First-principles data

MnFe5 (space group P6/mmm) | r2SCAN (remark: doubtful: it includes the strain energy of another functional's geometry) | mixing energy relative to Fe and Mn in the P6/mmm structure 323.2 meV/atom